Simulation summary

crystal	symmetry	case	experimental value	theory	remark	surface energy [J m⁻²]
SrFe2(SeO3)4(21-1) slab	P2/m, monoclinic	-	-	r2SCAN+U	may be polar	0.55
Zr5AlSn2	I4/mcm	(310) surface	-	DFT-PBEsol	-	1.89
CdZn3Te4	I-42m	(103) surface	-	DFT (r2SCAN)	-	0.44
HfTa3Si2(110) slab	Fmm2, orthorhombic	-	-	DFT (r2SCAN)	-	2.54
GdCuAl3	I4mm	(103) surface	-	DFT (r2SCAN)	-	1.50
DyPt8P2(11-2) slab	C2/m, monoclinic	-	-	DFT (r2SCAN)	-	1.55
SrNi2(AsO4)2(0001) slab	R-3, rhombohedral	-	-	r2SCAN+U	perhaps lowered by a distortion	1.25
YPt4Ag(110) slab	F-43m, cubic	-	-	r2SCAN+rVV10	-	2.00
CuMg2AlSe4(100) slab	Pmn2_1, orthorhombic	-	-	DFT (r2SCAN)	-	0.48
FeCo4Ga(01-11) slab	P3m1, trigonal	-	-	DFT (r2SCAN)	-	2.34
TiVAl2(102) slab	P4/mmm, tetragonal	-	-	DFT (r2SCAN)	-	1.70
Zr4Ga2S(31-1) slab	C2/m, monoclinic	-	-	DFT (r2SCAN)	-	1.40
C40 TaSi2	P6422	(10-13) surface	-	DFT (r2SCAN)	-	2.32
Ba8Zr3Sb4O24(100) slab	I4/mmm, tetragonal	-	-	DFT (r2SCAN)	-	1.20
Pt4Cu3Ge(001) slab	I4/mmm, tetragonal	-	-	DFT (r2SCAN)	-	1.55
Li2Ca6Zn(001) slab	Fmmm, orthorhombic	-	-	DFT (r2SCAN)	-	0.50
alpha-magnesium sulfate(112) slab	-	-	-	r2SCAN+rVV10	-	0.65
Na2ZnS2(231) slab	Ibam, orthorhombic	-	-	DFT (r2SCAN)	perhaps lowered by a distortion	0.42
gamma-gallium(001) slab	-	-	Ga (Cmce): mean surface energy 0.767 J/m² (283 to 293 K)	DFT (r2SCAN)	-	0.53
calcium metatantalate (CaTa2O6)	Pnma, orthorhombic	(010) surface	-	DFT (r2SCAN)	-	1.10
Ho2Pt2Cd3(111) slab	Cmmm, orthorhombic	-	-	DFT (r2SCAN)	-	0.88
Fe2P-type Pt2Ge(10-11) slab	-	-	-	DFT (r2SCAN)	-	1.29
ordered PbZr0.5Ti0.5O3(001) slab	I4mm, tetragonal	-	-	DFT (r2SCAN)	may be polar	1.49
GdTaB4(041) slab	Pbam, orthorhombic	-	-	DFT (r2SCAN)	-	2.31
Ni5Pt4(110) slab	I4/mmm, tetragonal	-	-	DFT (r2SCAN)	-	1.94
La3YO6(111) slab	Ia-3, cubic	-	-	DFT (r2SCAN)	-	0.78
Ba2Nb2O7(100) slab	P-1, triclinic	-	-	DFT (r2SCAN)	-	0.45
CaMg4Sn2(201) slab	P4_2/mnm, tetragonal	-	-	DFT (r2SCAN)	-	0.70
padmaite (BiPdSe)	-	(210) surface	-	r2SCAN+rVV10	-	0.85
Ga2PbTe(211) slab	I-42d, tetragonal	-	-	r2SCAN+rVV10	-	0.50
Y11Ag4In9(111) slab	Cmmm, orthorhombic	-	-	DFT (r2SCAN)	-	1.17
GdPd(112) slab	Cmcm, orthorhombic	-	-	DFT (r2SCAN)	-	1.17